Calculations on a sheet of WSeS [P-3m1] (3 layers) with HSE06@PBE (remark: doubtful) yield an electron affinity of 3.27 eV.

Calculations on a neutral S monovacancy (VS) in 2H-tantalum disulfide (simulation box of 24 atoms) with PBE+D3(BJ) (remark: doubtful) yield a density of states within about 0.4 eV of the Fermi level of 0.490 states/eV per atom.

With PBE, we obtain for Li-site In (InLi) in β-lithium aluminide [Fd-3m] (site fraction 1/16) a substitution energy of 1.23 eV.

Calculations on a vacancy-ordered double perovskite rubidium hexachloropalladate(1 1 1) slab [Fm-3m] (22.7 Å thick) with vdW-DF (remark: doubtful: it includes the strain energy of another functional's geometry) yield a surface energy of 0.21 J/m².

Calculations on a two-dimensional crystal of CdI2-type platinum diselenide (4L) with LDA (remark: doubtful) yield a density of states within about 0.2 eV of the Fermi level of 0.217 states/eV per atom.

Calculations on hexagonal VMoN2 (vanadium molybdenum nitride) [P-6m2] with PBEsol yield a density of states within about 0.4 eV of the Fermi level of 0.478 states/eV per atom.

Calculations on a hexagonal CaCdGeP2(11-20) slab [P63mc] (7.9 Å thick) with PW91 (remark: doubtful: it includes the strain energy of another functional's geometry) yield a surface energy of 0.60 J/m².

Calculations on a cubic intermetallic MgAl(0 0 1) slab [Fd-3m] (10.6 Å thick) with PBEsol (remark: doubtful: the k-mesh, or the interpolation on it, may be too coarse) yield a work function of 3.87 eV.